ordered Cs0.5K0.5OsF6 (space group R-3m)
functional: LDA
remark: doubtful: it includes the strain energy of another functional's geometry
ΔEf: -2.49 eV/atom

BaSbP2 (space group C2/m)
functional: HSE06
remark: doubtful: it includes the strain energy of another functional's geometry
ΔEf: -0.66 eV/atom

Z-phase TaCrN (space group P4/nmm)
functional: PBEsol
ΔEf: -0.91 eV/atom

Pt4CuGa (space group C2/m)
functional: HSE06
remark: doubtful: it includes the strain energy of another functional's geometry
ΔEf: -0.44 eV/atom

ordered Ta0.25Nb0.75N (space group Imm2)
functional: r2SCAN
ΔEf: -1.38 eV/atom

AuCoF6 (space group P-1), atomically thin sheet, 1L nanosheet
functional: r²SCAN+rVV10
ΔEf: -1.59 eV/atom

Sc2ZnAl2 (space group P4/mbm)
functional: r2SCAN
ΔEf: -0.44 eV/atom

ordered Ga0.5Al0.5As0.5Sb0.5 (space group Pmm2)
functional: r²SCAN+rVV10+SOC
remark: doubtful: it includes the strain energy of another functional's geometry
ΔEf: -0.35 eV/atom

Hf2ZrNi (space group P4/mmm)
functional: r²SCAN+rVV10
ΔEf: -0.19 eV/atom

Rb2YScS4 (space group P-3m1)
functional: PBEsol
ΔEf: -1.85 eV/atom

Zr2TiSnTe8 (space group P2/m)
functional: r2SCAN
remark: doubtful: it includes the strain energy of another functional's geometry
ΔEf: -0.74 eV/atom

Ta2Al3 (space group Fdd2)
functional: r2SCAN
ΔEf: -0.26 eV/atom
observed: Ta2Al3 (phase not stated): formation enthalpy = -94.6 kJ/mol, or -0.196 eV/atom (298 K, Knudsen effusion mass spectrometry)